Formula & Symmetry & System & Functional & Remark & Mean outward shift of the defect site's first shell of neighbours [Å] & Largest shift of a host atom [Å] \\
\hline
TiHf4Se10 & P-3m1 & neutral vacant selenium site (site 1 of 5), 45 atoms per supercell & r2SCAN+D3(BJ) & - & 0.305 & 0.327 \\
FeTi10Sb5 & C2 & neutral vacant titanium site (15-fold site), 32 atoms per supercell & r2SCAN & doubtful & 0.018 & 0.193 \\
SrCa2Cu2 & Cc & neutral Cu-on-Ca antisite (3-fold site), 30-atom cell & r2SCAN & - & 0.003 & 0.222 \\
GaIn2NaF6 & Fm-3m & neutral gallium on the sodium site, 40 atoms per supercell & r2SCAN & - & 0.053 & 0.053 \\
AlZr4As & P4/mcc & neutral vacant arsenic site, 24 atoms per supercell & r2SCAN & - & -0.030 & 0.198 \\
CdZn5S5Se & Cm & neutral Se-on-S antisite (site 3 of 5), 36-atom cell & r2SCAN & - & 0.085 & 0.086 \\
Hf4S3Se3Te2 & P1 & neutral Te-on-Se antisite (site 2 of 3), 24-atom cell & r2SCAN+D3(BJ) & - & 0.042 & 0.056 \\
AlPtFeHf & F-43m & neutral vacant hafnium site, 32 atoms per supercell & r2SCAN & - & -0.182 & 0.386 \\
Al2Ga2Yb & I4/mmm & neutral vacant gallium site, 25 atoms per supercell & r2SCAN & - & -0.207 & 0.338 \\
Ga3Al4As6Sb & Imm2 & neutral Ga vacancy (site 2 of 3), 28-atom cell & r2SCAN & - & -0.086 & 0.146 \\
Ca3Cu8Ga3 & P-1 & neutral Cu-on-Ga antisite (4-fold site), 28-atom cell & r2SCAN & - & -0.022 & 0.072 \\
filled skutterudite Fe4CeAs12 & - & neutral vacant iron site, 34 atoms per supercell & PBEsol & - & -0.021 & 0.030 \\